DFT results

SnSiO$_{4}$ (Pmn2$_{1}$), -1% isotropic strain within the (001) plane / vdW-DF-C09 / directional harmonic mean hole mass ⟨1/m$_{h}$*⟩⁻¹ 1.678 m0 / strain energy 2.412 meV/atom / mean biaxial stress (tension positive) -3.680 GPa
Li$_{2}$SbOF$_{5}$ (P3$_{1}$) / PBE (remark: doubtful) / directional harmonic mean hole mass ⟨1/m$_{h}$*⟩⁻¹ 5.278 m0
Sc$_{5}$In$_{2}$N$_{7}$ (R-3m) / PW91 / directional harmonic mean hole mass ⟨1/m$_{h}$*⟩⁻¹ 0.407 m0
defect chalcopyrite zinc gallium selenide (I-4), +2% isotropic strain within the (001) plane / GLLB-SC / directional harmonic mean hole mass ⟨1/m$_{h}$*⟩⁻¹ 0.542 m0
Zn2SSe (P3m1) / r²SCAN / directional harmonic mean hole mass ⟨1/m$_{h}$*⟩⁻¹ 0.434 m0
TiSiO$_{4}$ (titanium orthosilicate) (F-43m) / PW91 (remark: doubtful) / directional harmonic mean hole mass ⟨1/m$_{h}$*⟩⁻¹ 1.565 m0
Sr$_{2}$HfTiO$_{6}$ (I4/m), +2% axial strain in the [110] direction / PBE (remark: doubtful) / directional harmonic mean hole mass ⟨1/m$_{h}$*⟩⁻¹ 1.864 m0
HfTi3O8 (Cmmm) / PBEsol / directional harmonic mean hole mass ⟨1/m$_{h}$*⟩⁻¹ 2.686 m0